DFT results

TiN(111), with a full layer of O in the places of the next N, and H on one O in three, carrying the product of O-H* + CoCp(CO)2 → O-Co(CO)2* + CpH, reaction Co(CO)2* + H2 → CoH(CO)2* + H* (with that H on an atom that held the fragment), 0.93 nm² cell, gas at 10 Pa
functional: transition-state theory on r2SCAN+rVV10
remark: not checked against measurements; includes a rearrangement of the surface; the precursor's own reaction is doubtful; with estimated vibrations
log₁₀ of the Arrhenius prefactor for the surface reaction starting from the adsorbed state, in s⁻¹, at 250 °C: 12.7
base-10 logarithm of the unimolecular rate constant from the adsorbed state in s⁻¹ at 250 °C: 7.8

clean W(110) surface, reaction [C4H9S]* + HfCp(OMe)3 → OMe* + [C4H9S]Hf(C5H5)(OMe)2 (HfCp(OMe)3 = (cyclopentadienyl)trimethoxohafnium) at a full inhibitor layer of butanethiol (bound by BuSH → C4H9S* + ½ H2; 6.1 per nm²), less one molecule per cell,, 1.48 nm² cell, gas at 10 Pa
functional: transition-state theory on r2SCAN+rVV10
remark: not checked against measurements; from a constrained structure, not a true saddle; the reference layer relaxed to a lower form; with estimated vibrations
log₁₀ of the Arrhenius prefactor for the surface reaction starting from the adsorbed state, in s⁻¹, at 250 °C: 7.1
base-10 logarithm of the unimolecular rate constant from the adsorbed state in s⁻¹ at 250 °C: -24.7